Simulation summary

Q: What does r2SCAN+rVV10 give for a C atom (bonded to 3 H and C; one of 6 alike) of intact adsorbed W(NtBu)2(NMe2)2 on clean NiSi(010) (Pnma setting, b the shortest axis) (coverage 0.44 × 10¹⁴ cm⁻²) (remark: the thin slab distorts; the surface is metastable, as it has a lower form; partly dissociated, with a bond stretched by over 18%)?
A: The carbon–hydrogen bond length is 1.09 Å, the C–C bond length is 1.54 Å and the height relative to the topmost heavy atom of the surface before adsorption is 4.2 Å.

Task: estimate the B3LYP-D4/C-PCM result for the second reaction intermediate (IM2) in the aqueous-phase W–O scission of the WO3 model cluster WO2(OH)-OWO2OH by HF (3 further explicit waters, etchant at 1 mol/L, a path on which the metal first binds the new group; at this point: with the bond whole and a new group other than water on the metal).
Answer: distance between the central W and the leaving O 2.288 Å, W–F distance to the incoming group 1.934 Å and angle between the newly formed bond and the leaving-group bond 78 degrees

Q: What does DD-RSH-CAM give for the Li_{La} defect in A-lanthanum(III) oxide (remark: r2SCAN misplaces the host's 4f levels; the host's gap may be too wide)?
A: The (2-/0) thermodynamic transition level above the valence band edge is 2.25 eV and the (2-/0) thermodynamic transition level below the conduction band edge is 3.98 eV.

Task: estimate the r2SCAN ΔSCF result for a Ga atom (neighbours O at 1.80, 1.91, 1.98, 2.03 and 2.09 Å; nearest metal Ga at 2.99 Å; 2.48 Å from the defect) at interstitial H (charge +1; as a hydroxyl; nearest metals Zn at 2.5 Å, Ga at 2.5 Å, Zn at 2.5 Å, Zn at 2.6 Å and Ga at 2.8 Å) in amorphous Ga-Zn oxide (Ga:Zn = 1:1) (remark: not checked against measurements; a learned potential made the glass; includes a lasting rearrangement of the glass; without the cell's charged background, about 0.2 eV higher per unit of positive charge).
Answer: gallium 2p core-level binding energy minus its mean value in the film without defects 0.36 eV

Task: estimate the B3LYP-D4/C-PCM result for the second transition state in the aqueous cleavage of the Zn-O bond of Zn(OH)(H2O)2-OZn(OH)(H2O)2 (a cluster model of an oxide of In, Ga, Zn or Sn, such as IGZO or ITO) by H2SO4 (3 further explicit waters, etchant at 1 mol/L, its parts already together, a path on which the metal first binds the new group; at this point: Zn-O breaks).
Answer: distance between the central Zn and the leaving O 2.690 Å and modulus of the imaginary frequency ω_i 88 cm^-1

Task: estimate the DD-PBE0 on HSE06 geometries result for Tc on Sn's site in rutile SnO2 [P42/mnm] (charge 0, spin 3/2, about D2h symmetry, nucleus: Tc with 6 O at 2.02 to 2.03 Å, part of the defect and with the most spin).
Answer: local spin population from Voronoi analysis 2.446 electrons

Task: estimate the PBEsol (partly with r2SCAN force constants) + T-matrix and Boltzmann transport result for the N_{O} defect in corundum-type gallia (defect charge +5, off-center N resembling an interstitial next to a vacancy, scattering by free carriers excluded, 1e20 defects per cm³) (remark: the same calculation in r2SCAN missed its lab check on dopants that give free carriers; the defect's scattering is probably a little low).
Answer: in-plane (⊥ c) lattice thermal conductivity at room temperature 9.49 W/mK and lattice contribution to the thermal conductivity in the c direction at room temperature 10.2 W/mK

Q: What does HSE06 on r2SCAN+rVV10 geometries give for the tetragonal (P42/nmc) phase of HfO2 doped with Er on 6.25% of cation sites, with 1.56% of the O sites vacant for charge compensation (Hf30Er2O63 SQS supercell, one configuration, matched to the polar phase's (001) plane at -2% biaxial strain, own lowest-energy orientation) (remark: not checked against measurements; 4f levels left out)?
A: The highest occupied state relative to that of the polar Pca2_1 film (anion alignment) is -0.04 eV and the conduction-band offset relative to the polar Pca21 film (anion-aligned) is 1.04 eV.